Calculated properties

Compound, Symmetry, Case, Method, Remark, Result
monoclinic HfO2, P21/c, "Se on O's site, on the O site with 3 Hf neighbours at a mean 2.08 Å, net spin 0 μB at charge 0 and 1 μB at charge -1", HISS, from an extrapolated curve; such values missed their lab check, "ΔE_rel at q = -1, initial geometry q = 0 0.74 eV; Huang–Rhys factor for lattice relaxation after the charge-state change 0 → -1, evaluated in charge state -1 20"
α-cristobalite SiO2(101) with 4.9 single silanols per nm², -, "surface O atom (bonded to H and Si, and to Ta of the adsorbate; donating an H bond to O; 0.2 Å below the adsorbate-free surface's top heavy atom) beside intact adsorbed TaCl5, coverage 0.61 per nm²", HSE06 ΔSCF on r²SCAN+rVV10 geometries, "its lab check passed, but had no case like this", O 1s core-electron binding energy (CEBE) from the adsorbate-free substrate's vacuum level on a scale anchored to one measured line 539.22 eV; O 1s BE shift from the substrate signal 1.27 eV
the fourth transition state in the aqueous cleavage of the Si-O bond of SiF3-OSiH3 (a cluster model of SiO2) by F⁻, -, "3 further explicit waters, etchant at 1 mol/L, associative path; at this point: Si-O breaks", B3LYP-D4/C-PCM, -, length of the Si–O bond to the leaving group 2.832 Å; magnitude of the unstable-mode frequency 63 1/cm
"Cl2 on the Si(100)-(2×1):H surface, one H on every dimer atom", -, "coverage 0.85 per nm², intact", r²SCAN+rVV10, "not checked against measurements; at best metastable, as a reacted form is lower in r2SCAN+rVV10", Ead (negative values indicate attraction to the surface) -0.26 eV
amorphous Ga-Zn oxide (Ga:Zn = 1:5), -, "Ga atom (bonded to 4 O; 3.37 Å from the defect) at interstitial H (charge -1; as H on metal; nearest metals Zn at 1.6 Å, Zn at 2.7 Å, Zn at 2.8 Å, Zn at 3.0 Å and Zn at 3.2 Å)", r2SCAN meta-GGA, such values missed their lab check; a learned potential made the glass; usually not the lowest form at this charge; includes a lasting rearrangement of the glass, gallium-71 quadrupolar coupling C_Q 15.5 MHz; asymmetry parameter of the nuclear quadrupole interaction 0.53
amorphous InGaZnO4, -, "O atom (neighbours Zn at 1.94 Å (which has 4 O), In at 2.07 Å (6 O), In at 2.18 Å (6 O), In at 2.34 Å (6 O); 3.59 Å from the defect) at an O vacancy (charge +2; the missing O was bonded to 2 Ga and 1 Zn; nearest metals Zn at 1.9 Å, Ga at 2.1 Å, Ga at 2.7 Å, In at 3.6 Å and Ga at 3.8 Å)", LAK ΔSCF on r²SCAN geometries, "not checked against measurements; a learned potential made the glass; includes a lasting rearrangement of the glass; without the cell's charged background, about 0.2 eV higher per unit of positive charge", XPS chemical shift ΔEb of the O 1s level relative to its mean in the defect-free film -0.64 eV
Si adatom on Ru(0001) precovered with 11.8 O atoms per nm², -, 1.02 nm² cell, RPBE//rev-vdW-DF2, the same calculation in rev-vdW-DF2 missed its lab check on clean surfaces, ΔEf [SiH4(g)/H2(g) reference] 0.35 eV; change in adsorption energy relative to the clean surface (positive = weaker binding) 1.20 eV
alpha-aluminium oxide, "R-3c, no. 167", "C(O) center, charge -2, atom: C with 5 Al at 1.88 to 2.00 Å, part of the defect", r²SCAN ΔSCF, "such values missed their lab check; less sure, as charge may have moved towards the hole", C 1s core-level shift with respect to C_Al in the +1 charge state -12.89 eV; final-state contribution to the C 1s core-level shift relative to C on the Al site in charge state +1 -0.59 eV
monoclinic ZrO2, P21/c, "interstitial C, charge +2, C1 symmetry, local vibrational mode: the 2nd highest of 3, an asymmetric O-C-O stretch", RPBE at r²SCAN's lattice, "its lab check passed, but had no case like this", harm. freq. 1143 1/cm
bare Mo(110), -, "reaction Mo(NtBu)2(NMe2)2 → Mo(NtBu)2(NMe2)* + NMe2* (Mo(NtBu)2(NMe2)2 = bis(tert-butylimido)bis(dimethylamido)molybdenum) at a full inhibitor layer of trimethoxy(propyl)silane (bound by Si(nPr)(OMe)3 → SiC5H13O2* + CH2O* + ½ H2; 2.0 per nm²), less one molecule per cell,, 1.54 nm² cell, gas at 10 Pa", transition-state theory on optB88-vdW//r²SCAN+rVV10, "not checked against measurements; from a constrained structure, not a true saddle; the inhibitors move aside, over an unknown barrier; the top may be a constrained point on the way into the layer; with estimated vibrations", "log10 of the site-normalized net reaction rate in s⁻¹ at 150 °C, with competing channels neglected -19.0; log10 of the site-normalized net reaction rate in s⁻¹ at 250 °C, with competing channels neglected -16.2; log10 of the site-normalized net reaction rate in s⁻¹ at 350 °C, with competing channels neglected -14.5"
"P42/nmc-phase HfO2 whose cation sites are 18.8% Sb and whose O sites are 4.69% vacant, the vacancies compensating the dopant", -, "stress-free, one quasi-random Hf26Sb6O61 cell", r2SCAN meta-GGA, "not checked against measurements; the tetragonal cell is distorted, and is tetragonal only on average", theoretical band-gap energy (counting any defect levels) 3.6 eV
ilmenite polymorph of LaYbO3, -, stress-free, HSE06 on r²SCAN+rVV10 geometries, not checked against measurements; the ilmenite-type cell's phonons weren't tested, energy relative to perovskite 315.5 meV per formula unit
α-tellurium(IV) oxide, -, "Cr(Te) center, in the growth that favours it most, with chemical potentials relative to the elements of -4.75 eV for Cr and -0.97 eV for Te", r²SCAN with HSE06 band edges, not checked against measurements, energy of formation for net charge +2 with the electron chemical potential at the VBM -0.40 eV; energy of formation for net charge +1 with the electron chemical potential at the VBM 0.71 eV; energy of formation for net charge 0 with the electron chemical potential at the VBM 2.15 eV; energy of formation for net charge -1 with the electron chemical potential at the VBM 3.90 eV; energy of formation for net charge -2 with the electron chemical potential at the VBM 7.16 eV; ΔHf (EF = E_VBM + Eg/2) 1.82 eV
bare (111) facet of bixbyite-structured In2O3, -, "reaction In(OiPr)3* + 3 H* (on O) → In vacancy holding 3 H + In(OiPr)3(g) at a top In atom (originally bonded to 5 O), 1.78 nm² cell", r²SCAN+rVV10, not checked against measurements; a state may be metastable, desorption energy (E_des) of the etch product 4.59 eV
Re(0001) with 3.8 Cl per nm² on its terrace, -, "etch step *ReCl4 + *Cl → ReCl5(g) (the Re is an adatom, and takes Cl from the terrace), 1.05 nm² cell", RPBE//r²SCAN+rVV10, not checked against measurements, reaction energy with the products still adsorbed 0.17 eV
(0001) surface of β-Si3N4 bearing 6.0 NH2 and 6.0 NH per square nanometer, -, "band of the bend of NH bonded to Hf and Si (one mode per cell) at the reacting site after the step N-H* + HfCp(NMe2)3 → N-Hf(C5H5)(NMe2)2* + HNMe2, 1.5 nm² cell", rev-vdW-DF2, not checked against measurements; the product may have lower forms, "integrated IR absorption intensity per cell, polarised along the surface normal 63 km/mol"
amorphous InGaZnO4 capped with amorphous SiO2 (model no. 2), -, model's 8 Ga atoms bonded to four O in the amorphous InGaZnO4 in a stack, PBEsol on HSE06 geometries, atoms' shifts narrowly missed their lab check; one small model of the interface, mean initial-state ΔBE(Ga 2p) relative to the a-InGaZnO4 interior average -0.05 eV; lowest initial-state shift ΔEB of the Ga 2p level relative to its mean in the interior of the amorphous InGaZnO4 -0.43 eV; maximum initial-state Ga 2p binding energy minus the corresponding average inside the amorphous InGaZnO4 0.11 eV
gaseous C4F10⁻, -, "doublet, much stretched, anion of: decafluorobutane", ωB97X-D3(BJ), -, lowest integrated spin density on a single C atom (Hirshfeld partitioning) 0.01; highest Hirshfeld spin population among the carbon atoms 0.46
clean Cu(111), -, "reaction Hf(OtBu)4 → Hf(OtBu)3* + OtBu* (Hf(OtBu)4 = tetrakis(tert-butoxo)hafnium) at a full inhibitor layer of aniline (bound by aniline → C6H6N* + ½ H2; 5.4 per nm²), less one molecule per cell,, 1.48 nm² cell", rev-vdW-DF2//r²SCAN+rVV10, "not checked against measurements; a surface atom is drawn up, over an unknown barrier; from a constrained structure, not a true saddle; the inhibitors move aside, over an unknown barrier", "apparent activation energy relative to the separated reactants 3.43 eV; barrier height measured from the adsorbed state 4.16 eV; ΔETS, inhibited minus uninhibited surface, each at its best site 3.78 eV"
h-boron nitride, "P63/mmc, no. 194", "Si(B) center, at the measured lattice, charge +1, atom: N with 3 B at 1.53 Å and 1 Si at 1.96 Å, 2.0 Å from the defect", PBEsol ΔSCF on r²SCAN geometries, such values missed their lab check, N 1s core-level shift relative to the perfect crystal 2.45 eV